Ge2TeS [P21/m, #11], temperature: 300 K by r2SCAN meta-GGA -> median group velocity of heat-carrying phonons along the direction of highest thermal conductivity 1.3 km s⁻¹, median τph (heat carriers, highest-κ direction) 3.1 ps
B2S3 [P21/c] by r2SCAN+rVV10 -> phonon free energy Fph(50 K) 79 meV/atom, phonon free energy Fph(100 K) 76 meV/atom, phonon free energy Fph(200 K) 64 meV/atom, phonon free energy Fph(298 K) 46 meV/atom, phonon free energy Fph(600 K) -44 meV/atom, phonon free energy Fph(1000 K) -216 meV/atom
BaRhCuZn [R3m, #160] by r2SCAN meta-GGA -> ρ(300 K) 21.0 μΩ·cm
AlGeTe [R-3m] by r2SCAN+rVV10 -> aluminum phonon band centre 285 1/cm, germanium phonon band centre 181 1/cm, tellurium phonon band centre 102 1/cm
TiSn3O8 [Immm, #71] by r2SCAN meta-GGA -> hole Fröhlich polaron binding energy 211 meV, large-polaron binding energy for electrons 200 meV
NaSCN·2H2O [C2/c, #15], hole transport by r2SCAN with spin–orbit coupling -> Seebeck coefficient α for a doping density of 1e+18/cm³ at 900 K 772 uV/K, Seebeck coefficient α for a doping density of 1e+19/cm³ at 900 K 573 uV/K, Seebeck coefficient α for a doping density of 1e+20/cm³ at 900 K 375 uV/K, Seebeck coefficient α for a doping density of 1e+21/cm³ at 900 K 179 uV/K
Ag3NSeO3 [R3c] by r2SCAN meta-GGA -> average longitudinal optical (LO) phonon energy 30 meV
NaMgCl3 [R-3] by r2SCAN meta-GGA -> energy above hull (E_hull) 6 meV/atom, crystal binding energy relative to isolated atoms 3.47 eV per atom, calculated density 2.24 g/cm3